With r2SCAN+rVV10, we obtain for an inhibitor layer of aniline (bound by aniline → C6H6N* + ½ H2) on clean Cu(100) (1.01 nm² surface unit cell, packing density 1.0 molecules/nm²) a mean N-Cu bond length to the surface of 1.99 angstrom, a mean C-Cu bond length to the surface of 2.22 angstrom, an average Bader partial charge of the largest surface-bound fragment of a molecule of -0.53 e and a change in the cell's dipole moment from the uninhibited surface (positive if its positive end points outward) of 0.50 e Å.